r²SCAN+rVV10 run on short-circuited Rh(001)/PbTiO3(001)/Rh(001) capacitor with a tetragonal P4mm film, 16 cation planes thick, ending in TiO2 below and PbO above, fcc Rh strained to fit the film, abrupt single-domain model, polarized toward the top interface, planes counted from the interface that the polarization points away from (remark: not checked against measurements) finished: DOS(E_F) of cation plane 7 = 2.3e-06 per eV per cation, DOS(E_F) of cation plane 8 = 6.9e-07 per eV per cation, DOS(E_F) of cation plane 9 = 1.9e-06 per eV per cation, DOS(E_F) of cation plane 10 = 2.8e-06 per eV per cation, DOS(E_F) of cation plane 11 = 3.8e-05 per eV per cation, DOS(E_F) of cation plane 12 = 6e-05 per eV per cation
r²SCAN+rVV10 run on Mo(110)/w-Al0.67Sc0.33N(0001)/Mo(110) capacitor in short circuit, 8 cation planes thick, ordered alloy with zigzag chains of the rarer cation, bcc Mo strained to fit the film, abrupt single-domain model, with 1/3 N removed for each outermost cation at its top interface, polarized away from the top interface, planes counted from the interface that the polarization points away from (remark: not checked against measurements) finished: DOS(E_F) of cation plane 7 = 0.011 per eV per cation, DOS(E_F) of cation plane 8 = 0.052 per eV per cation
r²SCAN+rVV10 run on wurtzite ZnO(0001) sandwiched between short-circuited Re(0001) electrodes, 8 cation planes thick, hcp Re strained to fit the film, single domain, planes counted from the interface that the polarization points away from (remark: not checked against measurements; an interface reacted) finished: DOS(E_F) of cation plane 7 = 0.0092 per eV per cation, DOS(E_F) of cation plane 8 = 0.043 per eV per cation
r²SCAN+rVV10 run on MFM capacitor at V = 0 (film: Pca21 Hf0.5Zr0.5O2 (001), both electrodes: Mo (110)), 8 cation planes thick, ordered alloy, bcc Mo strained to fit the film, abrupt single-domain model, polarization counted from cubic fluorite, with Al in place of the metal of the electrode's first plane at its top interface, polarized away from the top interface, planes counted from the interface that the polarization points away from (remark: not checked against measurements; an electrode reconstructed) finished: DOS(E_F) of cation plane 7 = 0.0080 per eV per cation, DOS(E_F) of cation plane 8 = 0.16 per eV per cation
r²SCAN+rVV10 run on short-circuited TiN(111)/Pca2_1-Hf0.5Zr0.5O2(001)/TiN(111) heterostructure with each electrode terminated by its Ti plane, 8 cation planes thick, ordered alloy, rock-salt TiN strained to fit the film, abrupt single-domain model, polarization counted from cubic fluorite, with 1/2 O added and 1/2 H added for each outermost cation at its top interface, polarized away from the top interface, planes counted from the interface that the polarization points away from (remark: not checked against measurements; the film became distorted at an interface) finished: DOS(E_F) of cation plane 7 = 0.069 per eV per cation, DOS(E_F) of cation plane 8 = 0.35 per eV per cation
r²SCAN+rVV10 run on wurtzite-phase AlN(0001) film with top and bottom NiAl(110) electrodes shorted together, 8 cation planes thick, CsCl-type NiAl strained to fit the film, abrupt single-domain model, polarized from bottom to top, with one N moved from the film's outermost layer into the electrode at the bottom interface, one per 42 Å², neutral cell, planes counted from the interface that the polarization points away from (remark: not checked against measurements; the electrode is strained by up to 6.0%; an electrode reconstructed) finished: DOS(E_F) of cation plane 7 = 0.0030 per eV per cation, DOS(E_F) of cation plane 8 = 0.022 per eV per cation
r²SCAN+rVV10 run on MFM capacitor at V = 0 (film: Pca21 Hf0.5Zr0.5O2 (001), both electrodes: W (110)), 8 cation planes thick, ordered alloy, bcc W strained to fit the film, abrupt single-domain model, polarization counted from cubic fluorite, with Ti in place of the metal of the electrode's first plane at its top interface, polarized away from the top interface, planes counted from the interface that the polarization points away from (remark: not checked against measurements) finished: DOS(E_F) of cation plane 7 = 0.0078 per eV per cation, DOS(E_F) of cation plane 8 = 0.20 per eV per cation
r²SCAN+rVV10 run on short-circuited TaN(111)/Pca2_1-Hf0.5Zr0.5O2(001)/TaN(111) heterostructure with each electrode terminated by its Ta plane, 8 cation planes thick, ordered alloy, rock-salt TaN strained to fit the film, abrupt single-domain model, polarization counted from cubic fluorite, with 1/2 O removed and 1/2 F added for each outermost cation at its top interface, polarized toward the top interface, planes counted from the interface that the polarization points away from (remark: not checked against measurements; an electrode reconstructed) finished: DOS(E_F) of cation plane 7 = 0.0058 per eV per cation, DOS(E_F) of cation plane 8 = 0.13 per eV per cation
r²SCAN+rVV10 run on MFM capacitor at V = 0 (film: Pca21 HfO2 (001), both electrodes: Rh (110)), 8 cation planes thick, fcc Rh strained to fit the film, abrupt single-domain model, polarization counted from cubic fluorite, polarized from bottom to top, with one O moved from the film's outermost layer into the electrode at the bottom interface, one per 79 Å², neutral cell, planes counted from the interface that the polarization points away from (remark: not checked against measurements) finished: DOS(E_F) of cation plane 7 = 0.0056 per eV per cation, DOS(E_F) of cation plane 8 = 0.099 per eV per cation
r²SCAN+rVV10 run on Pt(111)/w-Al0.67Sc0.33N(0001)/Pt(111) capacitor in short circuit, 8 cation planes thick, ordered alloy with zigzag chains of the rarer cation, fcc Pt strained to fit the film, single domain, with 1/3 F added for each outermost cation at its top interface, polarized away from the top interface, planes counted from the interface that the polarization points away from (remark: not checked against measurements; an interface reacted) finished: DOS(E_F) of cation plane 7 = 0.013 per eV per cation, DOS(E_F) of cation plane 8 = 0.019 per eV per cation